1. a-Al25.6Si13.8O49.7N10.9: r²SCAN+rVV10 (remark: a learned potential made the glass) harmonic specific heat at 100 K 0.219 J g⁻¹ K⁻¹, harmonic specific heat at 150 K 0.386 J g⁻¹ K⁻¹, harmonic specific heat at 200 K 0.534 J g⁻¹ K⁻¹, harmonic specific heat at 250 K 0.659 J g⁻¹ K⁻¹, harmonic specific heat at 300 K 0.760 J g⁻¹ K⁻¹, harmonic specific heat at 400 K 0.905 J g⁻¹ K⁻¹
2. a-GeSiSe (atomic ratio Ge:Si:Se = 43:24:33): r²SCAN+rVV10 (remark: a learned potential made the glass) harmonic specific heat at 500 K 0.376 J g⁻¹ K⁻¹, harmonic specific heat at 600 K 0.380 J g⁻¹ K⁻¹
3. a-B19.2Si14.8P2.2O63.8: r²SCAN+rVV10 (remark: a learned potential made the glass; the cells have voids) harmonic specific heat at 100 K 0.303 J g⁻¹ K⁻¹, harmonic specific heat at 150 K 0.451 J g⁻¹ K⁻¹, harmonic specific heat at 200 K 0.582 J g⁻¹ K⁻¹, harmonic specific heat at 250 K 0.696 J g⁻¹ K⁻¹, harmonic specific heat at 300 K 0.796 J g⁻¹ K⁻¹, harmonic specific heat at 400 K 0.956 J g⁻¹ K⁻¹
4. a-Pb14.5Zr13.7Al12O59.8: r²SCAN+rVV10 (remark: a learned potential made the glass) harmonic specific heat at 100 K 0.159 J g⁻¹ K⁻¹, harmonic specific heat at 150 K 0.226 J g⁻¹ K⁻¹, harmonic specific heat at 200 K 0.278 J g⁻¹ K⁻¹, harmonic specific heat at 250 K 0.317 J g⁻¹ K⁻¹, harmonic specific heat at 300 K 0.345 J g⁻¹ K⁻¹, harmonic specific heat at 400 K 0.382 J g⁻¹ K⁻¹
5. amorphous La74Al15Zr6Hf5 oxide: r²SCAN+rVV10 (remark: a learned potential made the glass) harmonic specific heat at 100 K 0.174 J g⁻¹ K⁻¹, harmonic specific heat at 150 K 0.247 J g⁻¹ K⁻¹, harmonic specific heat at 200 K 0.297 J g⁻¹ K⁻¹, harmonic specific heat at 250 K 0.332 J g⁻¹ K⁻¹, harmonic specific heat at 300 K 0.356 J g⁻¹ K⁻¹, harmonic specific heat at 400 K 0.386 J g⁻¹ K⁻¹
6. a-La32.1Hf6.6O61.3: r²SCAN+rVV10 (remark: a learned potential made the glass) harmonic specific heat at 500 K 0.353 J g⁻¹ K⁻¹, harmonic specific heat at 600 K 0.360 J g⁻¹ K⁻¹
7. a-Zn30.1Ga6.4W5.9O57.5: r²SCAN+rVV10 (remark: a learned potential made the glass) harmonic specific heat at 500 K 0.507 J g⁻¹ K⁻¹, harmonic specific heat at 600 K 0.522 J g⁻¹ K⁻¹
8. a-Ni3B2: r2SCAN meta-GGA (remark: a learned potential made the glass) harmonic specific heat at 100 K 0.223 J g⁻¹ K⁻¹, harmonic specific heat at 150 K 0.334 J g⁻¹ K⁻¹, harmonic specific heat at 200 K 0.411 J g⁻¹ K⁻¹, harmonic specific heat at 250 K 0.465 J g⁻¹ K⁻¹, harmonic specific heat at 300 K 0.503 J g⁻¹ K⁻¹, harmonic specific heat at 400 K 0.550 J g⁻¹ K⁻¹
9. a-Zr5IrN4: r2SCAN meta-GGA (remark: a learned potential made the glass) harmonic specific heat at 100 K 0.152 J g⁻¹ K⁻¹, harmonic specific heat at 150 K 0.210 J g⁻¹ K⁻¹, harmonic specific heat at 200 K 0.250 J g⁻¹ K⁻¹, harmonic specific heat at 250 K 0.277 J g⁻¹ K⁻¹, harmonic specific heat at 300 K 0.295 J g⁻¹ K⁻¹, harmonic specific heat at 400 K 0.317 J g⁻¹ K⁻¹
10. amorphous Hf85Si10Al5 oxide: r²SCAN+rVV10 (remark: a learned potential made the glass) harmonic specific heat at 100 K 0.120 J g⁻¹ K⁻¹, harmonic specific heat at 150 K 0.179 J g⁻¹ K⁻¹, harmonic specific heat at 200 K 0.227 J g⁻¹ K⁻¹, harmonic specific heat at 250 K 0.263 J g⁻¹ K⁻¹, harmonic specific heat at 300 K 0.291 J g⁻¹ K⁻¹, harmonic specific heat at 400 K 0.327 J g⁻¹ K⁻¹
11. a-Si34.4Ca6.1O28.6N30.9: r²SCAN+rVV10 (remark: a learned potential made the glass) harmonic specific heat at 500 K 0.937 J g⁻¹ K⁻¹, harmonic specific heat at 600 K 0.999 J g⁻¹ K⁻¹
12. amorphous Al62Si38 oxynitride with 43% N: r²SCAN+rVV10 (remark: a learned potential made the glass) harmonic specific heat at 500 K 0.990 J g⁻¹ K⁻¹, harmonic specific heat at 600 K 1.05 J g⁻¹ K⁻¹
13. amorphous Si57Ba25Al12B6 oxynitride with 57% N: r²SCAN+rVV10 (remark: a learned potential made the glass) harmonic specific heat at 100 K 0.190 J g⁻¹ K⁻¹, harmonic specific heat at 150 K 0.285 J g⁻¹ K⁻¹, harmonic specific heat at 200 K 0.367 J g⁻¹ K⁻¹, harmonic specific heat at 250 K 0.436 J g⁻¹ K⁻¹, harmonic specific heat at 300 K 0.493 J g⁻¹ K⁻¹, harmonic specific heat at 400 K 0.577 J g⁻¹ K⁻¹
14. a-SiN:H (40 at.% Si, 55 at.% N and 5 at.% H, mass density 2.577 g cm⁻³): r²SCAN+rVV10 (remark: a learned potential made the glass; the glass is under strong stress) harmonic specific heat at 500 K 1.01 J g⁻¹ K⁻¹, harmonic specific heat at 600 K 1.08 J g⁻¹ K⁻¹
15. a-SiC:H (46 at.% Si, 47 at.% C and 7 at.% H, mass density 2.418 g cm⁻³): r²SCAN+rVV10 (remark: a learned potential made the glass; the glass is under strong stress) harmonic specific heat at 500 K 1.06 J g⁻¹ K⁻¹, harmonic specific heat at 600 K 1.13 J g⁻¹ K⁻¹
16. a-Hf18.3Zr9.2Y3.4Si3.1O66.1: r²SCAN+rVV10 (remark: a learned potential made the glass) harmonic specific heat at 100 K 0.138 J g⁻¹ K⁻¹, harmonic specific heat at 150 K 0.208 J g⁻¹ K⁻¹, harmonic specific heat at 200 K 0.264 J g⁻¹ K⁻¹, harmonic specific heat at 250 K 0.305 J g⁻¹ K⁻¹, harmonic specific heat at 300 K 0.336 J g⁻¹ K⁻¹, harmonic specific heat at 400 K 0.376 J g⁻¹ K⁻¹
17. a-SiC:H (23 at.% Si, 70 at.% C and 7 at.% H, mass density 2.629 g cm⁻³): r²SCAN+rVV10 (remark: a learned potential made the glass) harmonic specific heat at 500 K 1.13 J g⁻¹ K⁻¹, harmonic specific heat at 600 K 1.25 J g⁻¹ K⁻¹
18. a-La24.4Y10.9Al10O28.5N26.3: r²SCAN+rVV10 (remark: a learned potential made the glass) harmonic specific heat at 500 K 0.419 J g⁻¹ K⁻¹, harmonic specific heat at 600 K 0.430 J g⁻¹ K⁻¹
19. amorphous W7Si3 alloy: r2SCAN meta-GGA (remark: a learned potential made the glass) harmonic specific heat at 500 K 0.175 J g⁻¹ K⁻¹, harmonic specific heat at 600 K 0.177 J g⁻¹ K⁻¹
20. amorphous Si73Al27 oxynitride with 62% N: r²SCAN+rVV10 (remark: a learned potential made the glass) harmonic specific heat at 500 K 0.971 J g⁻¹ K⁻¹, harmonic specific heat at 600 K 1.04 J g⁻¹ K⁻¹
21. a-Si19.5Al12.8Zr3.2O64.5: r²SCAN+rVV10 (remark: a learned potential made the glass) harmonic specific heat at 100 K 0.246 J g⁻¹ K⁻¹, harmonic specific heat at 150 K 0.393 J g⁻¹ K⁻¹, harmonic specific heat at 200 K 0.516 J g⁻¹ K⁻¹, harmonic specific heat at 250 K 0.618 J g⁻¹ K⁻¹, harmonic specific heat at 300 K 0.702 J g⁻¹ K⁻¹, harmonic specific heat at 400 K 0.826 J g⁻¹ K⁻¹
22. a-PSeS (atomic ratio P:Se:S = 5:51:44): r²SCAN+rVV10 (remark: a learned potential made the glass) harmonic specific heat at 500 K 0.430 J g⁻¹ K⁻¹, harmonic specific heat at 600 K 0.435 J g⁻¹ K⁻¹
23. a-AsSe (atomic ratio As:Se = 45:55): r²SCAN+rVV10 (remark: a learned potential made the glass) harmonic specific heat at 100 K 0.225 J g⁻¹ K⁻¹, harmonic specific heat at 150 K 0.269 J g⁻¹ K⁻¹, harmonic specific heat at 200 K 0.290 J g⁻¹ K⁻¹, harmonic specific heat at 250 K 0.301 J g⁻¹ K⁻¹, harmonic specific heat at 300 K 0.307 J g⁻¹ K⁻¹, harmonic specific heat at 400 K 0.314 J g⁻¹ K⁻¹
24. a-BC (atomic ratio B:C = 44:56, mass density 2.501 g cm⁻³): r²SCAN+rVV10 (remark: a learned potential made the glass) harmonic specific heat at 500 K 1.47 J g⁻¹ K⁻¹, harmonic specific heat at 600 K 1.63 J g⁻¹ K⁻¹
25. amorphous Ge25Sb17As14Se44: r²SCAN+rVV10 (remark: a learned potential made the glass) harmonic specific heat at 500 K 0.291 J g⁻¹ K⁻¹, harmonic specific heat at 600 K 0.293 J g⁻¹ K⁻¹
26. amorphous FeSiBC alloy (atomic ratio Fe:Si:B:C = 81:3.5:13.5:2): r2SCAN meta-GGA (remark: a learned potential made the glass) harmonic specific heat at 100 K 0.236 J g⁻¹ K⁻¹, harmonic specific heat at 150 K 0.334 J g⁻¹ K⁻¹, harmonic specific heat at 200 K 0.393 J g⁻¹ K⁻¹, harmonic specific heat at 250 K 0.429 J g⁻¹ K⁻¹, harmonic specific heat at 300 K 0.452 J g⁻¹ K⁻¹, harmonic specific heat at 400 K 0.479 J g⁻¹ K⁻¹
27. amorphous W45B32Ta23: r2SCAN meta-GGA (remark: a learned potential made the glass) harmonic specific heat at 500 K 0.181 J g⁻¹ K⁻¹, harmonic specific heat at 600 K 0.185 J g⁻¹ K⁻¹
28. a-B18.2Si18.2O63.6: r²SCAN+rVV10 (remark: a learned potential made the glass; the cells have voids) harmonic specific heat at 500 K 1.07 J g⁻¹ K⁻¹, harmonic specific heat at 600 K 1.16 J g⁻¹ K⁻¹
29. amorphous Ge38Sb6Te29Se27: r²SCAN+rVV10 (remark: a learned potential made the glass) harmonic specific heat at 500 K 0.264 J g⁻¹ K⁻¹, harmonic specific heat at 600 K 0.265 J g⁻¹ K⁻¹
30. a-Si27.9Al4.5B2.1O65.6: r²SCAN+rVV10 (remark: a learned potential made the glass) harmonic specific heat at 100 K 0.267 J g⁻¹ K⁻¹, harmonic specific heat at 150 K 0.419 J g⁻¹ K⁻¹, harmonic specific heat at 200 K 0.548 J g⁻¹ K⁻¹, harmonic specific heat at 250 K 0.656 J g⁻¹ K⁻¹, harmonic specific heat at 300 K 0.747 J g⁻¹ K⁻¹, harmonic specific heat at 400 K 0.887 J g⁻¹ K⁻¹
31. amorphous CoTaB alloy (atomic ratio Co:Ta:B = 66:12:22): r2SCAN meta-GGA (remark: a learned potential made the glass) harmonic specific heat at 100 K 0.181 J g⁻¹ K⁻¹, harmonic specific heat at 150 K 0.251 J g⁻¹ K⁻¹, harmonic specific heat at 200 K 0.293 J g⁻¹ K⁻¹, harmonic specific heat at 250 K 0.321 J g⁻¹ K⁻¹, harmonic specific heat at 300 K 0.339 J g⁻¹ K⁻¹, harmonic specific heat at 400 K 0.361 J g⁻¹ K⁻¹
32. amorphous Ge21In20P12Se47: r²SCAN+rVV10 (remark: a learned potential made the glass) harmonic specific heat at 100 K 0.216 J g⁻¹ K⁻¹, harmonic specific heat at 150 K 0.258 J g⁻¹ K⁻¹, harmonic specific heat at 200 K 0.279 J g⁻¹ K⁻¹, harmonic specific heat at 250 K 0.291 J g⁻¹ K⁻¹, harmonic specific heat at 300 K 0.298 J g⁻¹ K⁻¹, harmonic specific heat at 400 K 0.305 J g⁻¹ K⁻¹